Computed values

## an O vacancy with added 2 F near the interface of amorphous SiO2 on amorphous InGaZnO4 (model 2), 3.2 Å into the amorphous InGaZnO4 from interface 1
DFT-r2SCAN results
remark: one site in one model; includes a wider rearrangement of the stack; not checked against measurements
binding energy (positive if bound) relative to 2 separate atoms of interstitial F 7.0 Å into the amorphous InGaZnO4 (Fermi level at the CBM of amorphous InGaZnO4): 3.13 eV

## reaction 1/2 [RhCl(PF3)2]2(g) + 1/3 NH3(g) → Rh(s) + 2 PF3(g) + 1/6 N2(g) + HCl(g)
rev-vdW-DF2 results
remark: this method missed its lab check, putting depositions too far uphill
electronic reaction energy: 1.33 eV
reaction free energy with each gas at 1 bar (200 °C): -0.63 eV
reaction free energy with each gas at 1 bar (300 °C): -0.99 eV
reaction free energy with each gas at 1 bar (400 °C): -1.34 eV

## clean Mo(110) surface, reaction Ru(tmm)(CO)3 → Ru(tmm)(CO)2* + CO* (Ru(tmm)(CO)3 = tricarbonyl(trimethylenemethane)ruthenium) at a full inhibitor layer of bis(dimethylamino)dimethylsilane (bound by SiMe2(NMe2)2 → SiC6H17N2* + ½ H2; 2.0 per nm²), less one molecule per cell,, 1.54 nm² surface unit cell, gas-phase pressure of 10 Pa
transition-state theory on optB88-vdW//r2SCAN+rVV10 results
remark: not checked against measurements; an unconfirmed saddle; the inhibitors move aside, over an unknown barrier; the product can fall back, so it assumes a further step that takes 1 s; with estimated vibrations
log10 of the net rate per site in s⁻¹, ignoring competing reactions (150 °C): -4.1
log10 of the net rate per site in s⁻¹, ignoring competing reactions (250 °C): -3.2
log10 of the net rate per site in s⁻¹, ignoring competing reactions (350 °C): -2.6

## single Ir atom on freestanding pristine monolayer ZrS2 in the 1T phase
RPBE on r2SCAN+rVV10 geometries results
remark: not checked against measurements; may not be converged
barrier to pass through the sheet from where it lands: 1.77 eV

## the gas-phase dissociation AlF(NH2)2 → Al(NH2)2 + F
PBE0-D3(BJ)//ωB97X-D3(BJ) results
remark: not checked against measurements
bond dissociation energy at 0 K: 6.61 eV

## alpha-quartz silica, Sc_Si, charge +1, spin 1, about C1 symmetry, nucleus: Sc with 5 O at 1.85 to 2.32 Å, part of the defect, 3.27 Å from the atom with the most spin
r2SCAN on HSE06 geometries results
remark: not checked against measurements; a lower, rearranged state exists
quadrupole coupling eQVzz/h of ⁴⁵Sc: 36.3 MHz

## short-circuited metal-ferroelectric-metal capacitor with (001)-oriented Pca21 HfO2 and CoAl(110) electrodes, 8 cation layers thick, CsCl-type CoAl strained to match the film, single domain with abrupt interfaces, polarization relative to cubic fluorite, layers numbered along the polarization direction
r2SCAN+rVV10 results
remark: not checked against measurements; the electrode is strained by up to 7.3%
density of states at the Fermi level in cation plane 7: 0.0039 per eV per cation
density of states at the Fermi level in cation plane 8: 0.069 per eV per cation

## H-covered Si0.5Ge0.5(100) surface (2×1, 1 H on each dimer atom), etch step (*Si)2Ge(OH)2 + H2O(g) + H2O(g) → (*Si)Ge(OH)3 + *SiH + H2O(g) (H2O breaking the Ge-Si back bond, with a second H2O as the proton's relay; once the site has reacted with 1 H2O), site: Ge, initial bonds: O 1.79 Å, O 1.81 Å, Si 2.40 Å, Si 2.41 Å, bond broken: 2.40 Å, cell area: 1.22 nm²
HSE06-D3(BJ)//r2SCAN+rVV10 results
remark: its k-points omit Γ, so the gap may be too wide; one random arrangement of the alloy
calculated gap of the thin slab with its surface states (before the step): 2.08 eV
highest occupied level of the slab (before the step, relative to vacuum): -5.33 eV
lowest unoccupied level of the slab (before the step, relative to vacuum): -3.25 eV
calculated gap of the thin slab with its surface states (at the transition state): 1.95 eV
calculated gap of the thin slab with its surface states (after the step, with any gaseous product gone): 2.18 eV
highest occupied level of the slab (after the step, with any gaseous product gone, relative to vacuum): -5.21 eV

## gas-phase reaction Rh(CH2CHCH2)3 → RhH(CH2CHCH2)2 + CH2CCH2
r2SCAN+rVV10//PBE0-D3(BJ) results
remark: not checked against measurements
reaction enthalpy at 298 K: 189.7 kJ/mol

## formation of the RuH⁺/Cl⁻ ion pair in electron collisions with free RuHCl molecules
PBE0-D3(BJ)//ωB97X-D3(BJ) results
remark: not checked against measurements; a ground state's spin is unsure
thermochemical threshold energy at 0 K: 8.24 eV

## clean W(110) surface, H2O adsorbed on a full inhibitor layer of methanesulfonic acid (bound by MeSO3H → CH3SO3* + ½ H2; 6.1 per nm²), 1.48 nm² surface unit cell, gas-phase pressure of 10 Pa
transition-state theory on r2SCAN+rVV10 results
remark: this method missed its lab check on layers' densities and losses; includes a rearrangement of the surface
log10 of the equilibrium fractional coverage by the intact molecule, ignoring reactions (250 °C): -0.2

## gas-phase reaction AlH2(CH3CH(CH3)O) → AlH3 + CH3C(CH3)O
PBE0-D3(BJ) results
remark: the same calculation in ωB97M-V missed its lab check
reaction enthalpy at 298 K: 187.1 kJ/mol
reaction entropy at 298 K and 1 bar: 152 J/(mol K)

## clean Pt(111) surface, inhibitor layer of aniline (bound by aniline → aniline*), simulation cell cross-section 1.67 nm²
RPBE//r2SCAN+rVV10 results
remark: r2SCAN+rVV10 missed its lab check on layers' densities and losses
reaction energy per added molecule (from 0 to 0.6 per nm²): -0.38 eV
reaction energy per added molecule (from 0.6 to 1.2 per nm²): 0.15 eV
reaction energy per added molecule (from 1.2 to 1.8 per nm²): 0.73 eV
reaction energy per added molecule (from 1.8 to 2.4 per nm²): 0.24 eV

## F interstitial in 1:2:1 (In:Ga:Zn) amorphous In-Ga-Zn oxide, Fermi level at the conduction band edge, relative to ½F2
HSE06 (relaxed in HSE06) results
remark: a learned potential made the glass; not checked against measurements
standard deviation over sites of the formation energy (charge -1): 0.21 eV

## amorphous In-Ga-Zn-O (In:Ga:Zn = 10:1:1), O atom (bonded to 3 In and 1 Zn at 1.89 to 2.27 Å), pristine, quenched model 3
DFT-r2SCAN results
remark: such values missed their lab check; a learned potential made the glass
quadrupole coupling C_Q of ¹⁷O: 1.16 MHz
field-gradient asymmetry η: 0.64

## freestanding Hf0.5Zr0.5O2 membrane with (-111) faces and 5 cation layers, derived from the monoclinic P21/c polymorph, Hf planes alternating with Zr planes, each surface with 1 excess O bound as peroxo species per 44 Å² cell
one-shot HSE06 on r2SCAN+rVV10 orbitals and geometries results
remark: not checked against measurements; the k-mesh can miss a band edge
ionisation energy (face with the higher vacuum level): 8.03 eV
ionisation energy (face with the lower vacuum level): 8.00 eV
electron affinity (face with the higher vacuum level): 2.62 eV
electron affinity (face with the lower vacuum level): 2.59 eV
calculated band gap (counting any surface states): 5.41 eV

## tetragonal (P42/nmc) HfO2 with Ta on 3.12% of the cation sites and N on 1.56% of the anion sites, stress-free, one quasi-random Hf31TaO63N cell
r2SCAN+rVV10 results
remark: not checked against measurements; the tetragonal cell is distorted, and is tetragonal only on average
shortest edge of the pseudocubic cell: 5.051 Å
middle edge of the pseudocubic cell: 5.079 Å
longest edge of the pseudocubic cell: 5.184 Å

## CH3CH* dissociation to CH3* + CH* on TaSi2(10-12)-Si
harmonic transition-state theory on RPBE//rev-vdW-DF2 results
log10 of the forward rate constant in s⁻¹ (200 °C): -5.2
log10 of the forward rate constant in s⁻¹ (300 °C): -1.9
log10 of the forward rate constant in s⁻¹ (400 °C): 0.4
log10 of the backward rate constant in s⁻¹ (300 °C, per site at unit coverages): -4.9

## the gas-phase dissociation BF(OH2) → B(OH2) + F
PBE0-D3(BJ)//ωB97X-D3(BJ) results
remark: not checked against measurements; the neutral has a lower form
bond dissociation energy at 0 K: 7.38 eV

## CH3C/ZrSi2(021) adlayer (Si-terminated substrate, axes c < a < b), cell cross-section 0.92 nm^2
optB88-vdW//rev-vdW-DF2 results
remark: not checked against measurements; lies above a mixture of thinner and denser layers in rev-vdW-DF2
mean formation energy per adsorbate (7.6 per nm², against CH4(g) and H2(g)): 2.09 eV

## second intermediate in the aqueous oxidation of the Si-Si bond of Si(SiH3)F2-SiH3 (a cluster model of silicon) by HO2⁻, 3 further explicit waters, etchant at 1 mol/L, multistep oxidation; at this point: with the bond whole
B3LYP-D4/C-PCM results
Si-Si distance (bond to the leaving group): 2.374 Å

## interstitial Y in amorphous WN, inserted into the largest voids, then relaxed, average over sites
PBEsol on r2SCAN geometries results
remark: not checked against measurements; a learned potential made the glass; the glass settled further at some sites
solution energy (against bulk Y): -3.12 eV

## amorphous In-Ga-Zn-O (In:Ga:Zn = 1:1:2), O atom (bonded to 1 Ga and 2 Zn; 3.32 Å from the defect) at an O vacancy (charge 0; the missing O was bonded to 2 In and 2 Zn; nearest metals Zn at 1.7 Å, In at 1.7 Å, In at 2.3 Å, Zn at 3.0 Å and Ga at 3.5 Å)
DFT-r2SCAN results
remark: not checked against measurements; a learned potential made the glass; the structure isn't a minimum in HSE06; with the core hole its sign may differ
initial-state O 1s binding-energy shift (relative to its element's mean in the defect-free film): 0.15 eV
initial-state O 1s binding-energy shift (relative to the same atom without the defect): 0.18 eV

## Si vacancy near the interface of SiO2 on Si(001) under 1.5% biaxial compression, site with 4 bonded Si neighbours, 7.7 Å into Si from interface 1
DFT-HSE06 results
remark: one site in one model; this method missed its lab check
vertical level above valence band of Si (charge -1 to -2): 0.93 eV
relaxation energy after the vertical transition (charge -1 to -2): 0.11 eV
vertical level above valence band of Si (charge -2 to -1): 0.75 eV
relaxation energy after the vertical transition (charge -2 to -1): 0.06 eV
mass-weighted displacement ΔQ between the charge states (-1/-2): 1.2 amu^½ Å